DFT results

Q: What does scalar-relativistic r²SCAN give for the Sr + Sb system (two neutral atoms in free space) (lowest-energy state found, classical scattering from the repulsive branch, Sr incident on Sb at rest, as a function of laboratory energy) (remark: not checked against measurements)?
A: The nuclear stopping cross section per target atom at a projectile energy of 172 eV is 465 eV Å², the nuclear stopping cross section per target atom at a projectile energy of 516 eV is 851 eV Å², the nuclear stopping cross section per target atom at a projectile energy of 1720 eV is 1550 eV Å² and the nuclear stopping cross section per target atom at a projectile energy of 5159 eV is 2450 eV Å².

Task: estimate the optB88-vdW//rev-vdW-DF2 result for the H-transfer step from adsorbed Si$_2$H$_6$ to the Mo(111) surface, Si$_2$H$_6$* → SiH$_3$SiH$_2$* + H* (remark: the same calculation in rev-vdW-DF2 missed its lab check; it probably has a faster way to split).
Answer: forward barrier E$_a$,fwd, referenced to the adsorbed reactant 0.04 eV and apparent activation energy relative to the gas-phase reactant -1.84 eV

Task: estimate the PBE0-D3(BJ)//ωB97X-D3(BJ) result for the gas-phase reaction MoOCl4 + Si(NH2)(OSiH3)3 → Mo(OSi(OSiH3)3)(NH2)Cl4 (second reactant: a molecular model of an amino group on oxide; surface modeled: silicon oxynitride) (remark: not checked against measurements).
Answer: enthalpy change from reactants to products at 298 K -16.6 kJ mol⁻¹

Task: estimate the ωB97M-V//PBE0-D3(BJ) result for the gas-phase reaction SiH3(OMe) → SiH4 + HCHO (remark: not checked against measurements).
Answer: Δ‡H at 298 K (one step) 307.3 kJ mol⁻¹, one-step activation free energy at 298 K and 1 bar 310 kJ mol⁻¹, one-step activation free energy at 500 K and 1 bar 312 kJ mol⁻¹ and one-step activation free energy at 700 K and 1 bar 314 kJ mol⁻¹